Calculated properties

Crystal & System & Theory & Remark & Initial-state In 1s binding energy relative to the average for indium in the defect-free film [eV] & ΔE$_B$(In 1s, initial state) with respect to the same site in the defect-free cell [eV] \\
\hline
amorphous ternary oxide containing indium and gallium in a mole ratio of 2 to 1 & In atom (bonded to 5 O; 3.21 Å from the defect) at an O vacancy (charge 0; the missing O was bonded to 1 In and 2 Ga; nearest metals In at 1.5 Å, Ga at 1.9 Å, In at 3.2 Å, Ga at 3.2 Å and Ga at 3.4 Å) & r²SCAN & not checked against measurements; a learned potential made the glass; includes a lasting rearrangement of the glass; with the core hole its sign may differ & -0.28 & -0.20 \\
amorphous In-Ga oxide (In:Ga = 1:1) & In atom (bonded to 5 O; to 6 O without the defect; 3.05 Å from the defect) at an O vacancy with one H 3.2 Å away (charge -1; as H on metal; the missing O was bonded to 3 In and 1 Ga; the metals nearest to the vacant site are Ga at 1.7 Å, In at 1.8 Å, In at 2.5 Å, Ga at 3.6 Å and Ga at 3.7 Å) & r²SCAN & not checked against measurements; a learned potential made the glass; metals trap two of the electrons, and in HSE06 such forms are almost never as stable as charge +1; without the cell's charged background, about 0.2 eV higher per unit of positive charge; with the core hole its sign may differ & -0.11 & 0.18 \\
In-Ga-Zn oxide (amorphous, 3:2:1 metal atomic ratio) & In atom (bonded to 5 O; 2.57 Å from the defect) at interstitial H (charge +1; as a hydroxyl; nearest metals In at 2.3 Å, In at 2.5 Å, In at 2.6 Å, Zn at 2.7 Å and In at 2.8 Å) & r²SCAN & not checked against measurements; a learned potential made the glass; without the cell's charged background, about 0.2 eV higher per unit of positive charge; with the core hole its sign may differ & 0.39 & 0.12 \\
amorphous In-Zn oxide (In:Zn = 2:1) & In atom (bonded to 4 O and 1 H; to 5 O without the defect; 2.03 Å from the defect) at an O vacancy holding one H (charge +1; as H on metal; the missing O was bonded to 3 In and 1 Zn; nearest metals In at 2.1 Å, Zn at 2.4 Å, In at 2.6 Å, In at 2.7 Å and In at 3.0 Å) & r²SCAN & not checked against measurements; a learned potential made the glass; includes a lasting rearrangement of the glass; without the cell's charged background, about 0.2 eV higher per unit of positive charge; with the core hole its sign may differ & 0.12 & 0.42 \\
amorphous In-Zn oxide (In:Zn = 5:1) & In atom (bonded to 6 O; to 5 O without the defect; 2.87 Å from the defect) at interstitial H (charge -1; as a hydroxyl; nearest metals Zn at 2.5 Å, Zn at 2.7 Å, In at 2.8 Å, In at 2.8 Å and In at 2.9 Å) & r²SCAN & not checked against measurements; a learned potential made the glass; it may ionize in a larger cell; metals trap two of the electrons, and in HSE06 such forms are almost never as stable as charge +1; without the cell's charged background, about 0.2 eV higher per unit of positive charge; with the core hole its sign may differ & 0.45 & -0.10 \\